DFT results

A two-dimensional structure of Sb<sub>2</sub>Se<sub>2</sub>Te was studied in HSE06@PBE (remark: doubtful), where its CBM depth below vacuum equals 4.45 eV.

Within DFT (LDA), Sn<sub>4</sub>C<sub>3</sub>Ge [P3m1] (pressure: 4 GPa) is found to have a computed E<sub>gap</sub> of 0.00 eV.

Within PET-OMat-S (machine-learned potential), Pb3Zr2S7 [I4/mmm] is found to have a volume of 25.6 A^3/atom.

Within DFT (LDA), a two-dimensional structure of Si<sub>3</sub>C<sub>5</sub> (remark: doubtful) is found to have a CBM depth below vacuum of 4.46 eV.